Calculated properties

Rb₂MnBr₄ in I4/mmm, Cs at the Rb position (CsRb), 1 out of 8
functional: DFT-r2SCAN
calculated max. energy gap near EF: 3.371 eV
calculated energy gap between occupied and unoccupied states: 3.371 eV

ordered In₀.₈₇₅Ga₀.₁₂₅P in Fmm2
functional: LAK
calculated max. energy gap near EF: 1.676 eV
calculated energy gap between occupied and unoccupied states: 1.676 eV

ScAgSn₂Se₄ in P2/m, neutral Sn on the Sc site (SnSc), calculated in a cell of 32 atoms
functional: DFT-HSE06
calculated max. energy gap near EF: 0.650 eV
calculated energy gap between occupied and unoccupied states: 0.000 eV

Mg₃Pb₅S₈ in Amm2
functional: DFT-HSE06
calculated max. energy gap near EF: 1.518 eV
calculated energy gap between occupied and unoccupied states: 1.518 eV